DFT results

Formula & Space group & Case & Method & Remark & Result \\
\hline
SnPb2SeTe2(10-10) surface & P-3m1, No. 164 & t_film = 7.7 Å & HSE06 & - & electron affinity 4.09 eV \\
Sn3Si5 & P-43m & - & PBEsol & - & formation energy per atom 0.13 eV per atom \\
In3GaPSb3 & Amm2, No. 38 & - & PBEsol & - & formation energy per atom -0.04 eV per atom \\
MgZn2O3 & P63mc, No. 186 & neutral magnesium vacancy, periodic cell with 36 atoms & PBE & doubtful: the moment doesn't fit the electron count, so bands are partly filled on this k-mesh & M_tot per cell 1.753 Bohr magnetons; maximum local spin moment 0.304 Bohr magnetons \\